We ran r2SCAN on LaPd4Zn (F-43m, cubic) and found that its density is 9.605 g cm⁻³, its mean nearest-neighbour (NN) spacing is 2.822 Å, its a-axis lattice constant is 7.581 Å and its mean distance d_avg of the 6 nearest atoms from the Pd site is 2.680 Å.